Simulation summary

When GeSe2 (C2/m) is calculated with HSE06+D3(BJ), the calculated widest gap near the Fermi level is 1.593 eV and the calculated gap between filled and empty levels is 1.593 eV. As measured, GeSe2 (amorphous) has an optical gap of 2.2 eV (optical absorption).
We ran DD-RSH-CAM on ilmenite-type ZnTiO3 (R-3) and found that its calculated widest gap near the Fermi level is 6.192 eV and its calculated gap between filled and empty levels is 6.192 eV. Experiment gives it a band gap of 3.1 eV.
We ran SCAN0 on Hg2Cd5Se7 (P1) and found that its calculated widest gap near the Fermi level is 1.651 eV and its calculated gap between filled and empty levels is 1.651 eV.
We ran LAK on H(O) (5-fold site) in Rb2Sb2Al2O7 (P-3m1) (site fraction 1/14) and found that its calculated widest gap near the Fermi level is 1.918 eV and its calculated gap between filled and empty levels is 1.351 eV.
We ran HSE06+D3(BJ) on Se substituting for S in IrSF (R3m) (1 in 16) and found that its calculated widest gap near the Fermi level is 2.354 eV and its calculated gap between filled and empty levels is 2.354 eV.
We ran r²SCAN on Te(S) (site 1 of 3) in Zn2SSe (Pmm2) (site fraction 1/6) and found that its calculated widest gap near the Fermi level is 2.009 eV and its calculated gap between filled and empty levels is 2.009 eV.
When PoSbI (C2/m) is calculated with HSE06+D3(BJ), the calculated widest gap near the Fermi level is 0.725 eV and the calculated gap between filled and empty levels is 0.725 eV.
When P(Se) in AlZnAsSe (R3m) (site fraction 1/7) is calculated with PBEsol, the calculated widest gap near the Fermi level is 1.442 eV and the calculated gap between filled and empty levels is 0.000 eV.
We ran r²SCAN+D3(BJ)-ATM on Se(S) in Cd2K2STe2 (C2/m) (site fraction 1/4) and found that its calculated widest gap near the Fermi level is 2.049 eV and its calculated gap between filled and empty levels is 2.049 eV.
When Br(I) (site 1 of 3) in Be2CsI5 (C2) (site fraction 1/20) is calculated with HSE06, the calculated widest gap near the Fermi level is 5.149 eV and the calculated gap between filled and empty levels is 5.149 eV.
We ran revPBE0 on V(Si)^{0} in HgTl2SiTe4 (I-42m) (32-site supercell) and found that its calculated widest gap near the Fermi level is 1.749 eV and its calculated gap between filled and empty levels is 1.749 eV.
We ran r²SCANh on Pb(As) in AlCa2GeAs (P-1) (site fraction 1/6) and found that its calculated widest gap near the Fermi level is 0.448 eV, its calculated gap between filled and empty levels is 0.448 eV, its net spin moment of the cell is 1 μB and its largest spin moment on one atom is 0.232 μB.
We ran HSE06 on Ga(Zn) (site 5 of 5) in Zn5CdSe4Te2 (Cm) (site fraction 1/15) and found that its calculated widest gap near the Fermi level is 1.271 eV and its calculated gap between filled and empty levels is 0.000 eV.
We ran PBEsol on ZrLa2CaO6 (R3) and found that its calculated widest gap near the Fermi level is 4.365 eV and its calculated gap between filled and empty levels is 4.365 eV.
We ran TPSSh on V(S)^{0} (site 3 of 4) in ZnCd4S4Se (Cm) (30-site supercell) and found that its calculated widest gap near the Fermi level is 1.912 eV and its calculated gap between filled and empty levels is 1.912 eV.
We ran M11 on a neutral C-on-Ge antisite (site 5 of 6) in Sn2Si5CGe6 (P1) (28-atom cell) (remark: doubtful) and found that its calculated widest gap near the Fermi level is 3.015 eV and its calculated gap between filled and empty levels is 3.015 eV.